- amorphous form of InGaZnO₄, Ga atom (bonded to 4 O; 3.25 Å from the defect) at interstitial H (charge -1; as H on metal; nearest metals Ga at 1.6 Å, Zn at 1.8 Å, Ga at 2.9 Å, In at 3.0 Å and Ga at 3.2 Å): DFT (r2SCAN) (remark: not checked against measurements; a learned potential made the glass; usually not the lowest form at this charge; without the cell's charged background, about 0.2 eV higher per unit of positive charge; with the core hole its sign may differ) Ga 1s binding energy shift in the initial-state approximation, relative to the Ga mean in the pristine film 0.02 eV, ΔEB(Ga 1s, initial state) with respect to the same site in the defect-free cell -0.12 eV